Calculated properties

When MgZnO2 (R-3m) is calculated with DFT-LDA, the formation energy from the elements is -2.6 eV per atom.
When Hf₂SrPbO₆ (Fm3̄m) is calculated with MACE-MPA-0 (machine-learned potential), the formation energy from the elements is -3.1 eV per atom.
When TaCaO₃ (Pm3̄m) is calculated with r2SCAN meta-GGA, the formation energy from the elements is -3.0 eV per atom.
We ran r2SCAN meta-GGA on TiHfGe₂O₈ (I4̄m2) (remark: doubtful: it includes the strain energy of another functional's geometry) and found that its formation energy from the elements is -2.6 eV per atom.
When ordered PdGe₀.₂₅Si₀.₇₅ (R3) is calculated with GGA-PBE, the formation energy from the elements is -0.4 eV per atom.
When orthorhombic tridymite (SiO2) (C2221) is calculated with r2SCAN meta-GGA (remark: doubtful: it includes the strain energy of another functional's geometry), the formation energy from the elements is -3.0 eV per atom. In the lab, SiO2 (alpha quartz, P3121) shows a formation enthalpy of -910.94 kJ/mol.
We ran PBE+U on CuMn₂As₂O₈ (P2₁/c) and found that its formation energy from the elements is -1.8 eV per atom.
When an atomically thin sheet of ordered PbSe₀.₅S₀.₅ is calculated with PET-OMat-S (machine-learned potential), the formation energy from the elements is -0.5 eV per atom.
We ran GGA-PBEsol on AlGaNSb (Pmm2) and found that its formation energy from the elements is -0.2 eV per atom.
When PdNi₃ (Cmmm) is calculated with GGA-PBE, the formation energy from the elements is 0.1 eV per atom.
When Y₂InSc₂N₅ (Immm) is calculated with GGA-PBE (remark: doubtful: it includes the strain energy of another functional's geometry), the formation energy from the elements is -1.3 eV per atom.
We ran MACE-MPA-0 (machine-learned potential) on Bi₄Cd₃Nb₂ (P4̄3m) and found that its formation energy from the elements is 0.4 eV per atom.
When VZrC₂ (P4/mmm) is calculated with SevenNet-l3i5 (machine-learned potential), the formation energy from the elements is -0.4 eV per atom.
When TaNb3As2P2 (Cm) is calculated with GGA-PBEsol, the formation energy from the elements is -0.9 eV per atom.
When Mo2SSeTe2 (P3m1) is calculated with PBE+D3(BJ), the formation energy from the elements is -0.5 eV per atom.
When layered LiMoO2 (R-3m) is calculated with r²SCAN+rVV10 (remark: doubtful: it includes the strain energy of another functional's geometry), the formation energy from the elements is -2.1 eV per atom.